{"formula": "orthorhombic titanium platinum nickel silicide (Ti₂PtNiSi₂)", "sg": "Pmn2₁, orthorhombic", "case": "platinum-site palladium, substituted fraction x = 1/4", "xc": "AM05", "remark": "doubtful: the average over energy may be far from the value at the Fermi level itself, and can even change the other way", "electronic DOS in a window of about ±0.4 eV centered on the Fermi energy [states/eV per atom]": 0.499}
{"formula": "InAl3C3", "sg": "P-6m2", "xc": "PBEsol", "electronic DOS in a window of about ±0.4 eV centered on the Fermi energy [states/eV per atom]": 0.262}
{"formula": "C15 TaV2", "sg": "Fd-3m", "xc": "r2SCAN", "remark": "doubtful", "electronic DOS in a window of about ±0.4 eV centered on the Fermi energy [states/eV per atom]": 0.994}
{"formula": "hexagonal Mg-Sc compound Mg₂Sc", "sg": "P6₃/mmc, hexagonal", "case": "neutral argon interstitial defect, 24 atoms per supercell", "xc": "PBEsol", "electronic DOS in a window of about ±0.4 eV centered on the Fermi energy [states/eV per atom]": 0.941}
{"formula": "MnPTe₃", "case": "phosphorus-site beryllium in a sheet, substituted fraction x = 1/6", "xc": "PBE", "electronic DOS in a window of about ±0.4 eV centered on the Fermi energy [states/eV per atom]": 0.527, "spin polarisation near the Fermi level [%]": 34.14, "total magnetic moment per cell [Bohr magnetons]": 22.9, "maximum local spin moment [Bohr magnetons]": 3.674}
{"formula": "HfTaNbN3", "sg": "P21/m", "case": "neutral Nb vacancy, 24-atom cell", "xc": "AM05", "electronic DOS in a window of about ±0.4 eV centered on the Fermi energy [states/eV per atom]": 0.276}
{"formula": "trigonal HgGeN₂", "sg": "P3m1, trigonal", "case": "mercury-site lithium, doped with 25% lithium", "xc": "MS2", "electronic DOS in a window of about ±0.4 eV centered on the Fermi energy [states/eV per atom]": 0.235}
{"formula": "orthorhombic palladium ruthenium platinum silicide (Pd₃RuPt₂Si₃)", "sg": "Amm2, orthorhombic", "xc": "PBEsol", "electronic DOS in a window of about ±0.4 eV centered on the Fermi energy [states/eV per atom]": 0.482}